- a-SiO₂ with a surface OH coverage of 4.1 per nm², reaction O-H* + Ru(C6H6)(chd) → O-Ru(C6H6)(chd·H)* (Ru(C6H6)(chd) = (benzene)(1,3-cyclohexadiene)ruthenium) at a full inhibitor layer of acetic acid (bound by AcOH + OH* → C2H3O2* + H2O; 3.4 per nm²), surface cell area 1.45 nm², p = 10 Pa: transition-state theory on r²SCAN+rVV10 (remark: not checked against measurements; a spectator ligand has slipped on or left its metal; one patch of a glass that a learned potential made; the slab has a lower form; with estimated vibrations) Arrhenius parameter Ea for the rate constant from the adsorbed state at 250 °C 2.56 eV, lg(A/s⁻¹) for the forward reaction of the adsorbed reactant, T = 250 °C 12.5, log10 of the forward rate constant from the adsorbed state (s⁻¹) at 250 °C -12.1, log10 of the rate constant of the reverse reaction in s⁻¹ at 250 °C 1.9, log10 of the gross forward rate per site in s⁻¹ at 250 °C, not corrected for the reverse reaction -19.8